First-principles data

According to B2GP-PLYP-D3(BJ)//ωB97X-D3(BJ), dissociative electron ionization of gaseous CF₃OCHF₂ to CF₃, rearranged CHF₂O⁺ and 2e⁻ (parent molecule: difluoromethyl trifluoromethyl ether) (remark: this method's mean absolute error is over its lab check's limit) has a minimum energy thermochemically required for the reaction at 0 K of 11.70 eV.
At the r2SCAN-D4//ωB97X-D3(BJ) level, dissociative ionization of gaseous TaH₂F₂ into TaHF₂ + H⁺ + 2 e⁻ by electron impact (remark: not checked against measurements; a ground state's spin is unsure) shows a minimum energy thermochemically required for the reaction at 0 K of 16.60 eV.
At the r2SCAN-D4//ωB97X-D3(BJ) level, the gas-phase dissociative ionization e⁻ + HfEt(NMe2) → HfEt⁺ (rearranged) + NMe2 + 2 e⁻ (remark: not checked against measurements; the spin-orbit correction may lower a closed shell slightly too much) shows a minimum energy thermochemically required for the reaction at 0 K of 10.04 eV.
According to PBE0-D3(BJ)//ωB97X-D3(BJ), the gas-phase dissociative electron attachment e⁻ + SnH2(iPr) → SnH2⁻ + iPr (remark: not checked against measurements) has a minimum energy thermochemically required for the reaction at 0 K of 0.16 eV.
At the CCSD(T)//ωB97X-D3(BJ) level, the gas-phase dissociative electron attachment e⁻ + SnH2(OMe)2 → SnH2(OMe) + OCH3⁻ (remark: not checked against measurements) shows a minimum energy thermochemically required for the reaction at 0 K of 1.93 eV.
At the CCSD(T)//ωB97X-D3(BJ) level, electron-impact cracking of RhBr₃ gas to RhBr₂⁺ + Br + 2e⁻ (remark: not checked against measurements; a ground state's spin is unsure) shows a minimum energy thermochemically required for the reaction at 0 K of 11.34 eV.
At the ωB97M-V//ωB97X-D3(BJ) level, the gas-phase ion-pair formation e⁻ + RhO → Rh⁺ + O⁻ + e⁻ (remark: not checked against measurements; unsure, as CCSD(T) disagrees; an atom's spin-orbit lowering may be too small) shows a minimum energy thermochemically required for the reaction at 0 K of 9.69 eV.
At the r2SCAN-D4//ωB97X-D3(BJ) level, the gas-phase dissociative ionization e⁻ + MoCp2(NH2)2 → MoCp(NH2)2⁺ + Cp + 2 e⁻ (remark: not checked against measurements; a ground state's spin is unsure) shows a minimum energy thermochemically required for the reaction at 0 K of 8.02 eV.
At the CCSD(T)//ωB97X-D3(BJ) level, dissociative ionization of gaseous CHBr₃ into CHBr₂ + Br⁺ + 2 e⁻ by electron impact shows a minimum energy thermochemically required for the reaction at 0 K of 14.20 eV.
According to PBE0-D3(BJ)//ωB97X-D3(BJ), the gas-phase ion-pair formation e⁻ + InH2(SMe) → InH2⁺ + SMe⁻ + e⁻ (remark: not checked against measurements) has a minimum energy thermochemically required for the reaction at 0 K of 8.06 eV.
At the PBE0-D3(BJ)//ωB97X-D3(BJ) level, the gas-phase dissociative electron attachment e⁻ + SiH(OEt)2 → SiH(OEt) + OEt⁻ (remark: not checked against measurements) shows a minimum energy thermochemically required for the reaction at 0 K of 1.81 eV.
At the B2GP-PLYP-D3(BJ)//ωB97X-D3(BJ) level, the gas-phase dissociative ionization e⁻ + Ti(MeCp)Br3 → Ti(MeCp)Br2 + Br⁺ + 2 e⁻ (remark: not checked against measurements) shows a minimum energy thermochemically required for the reaction at 0 K of 15.03 eV.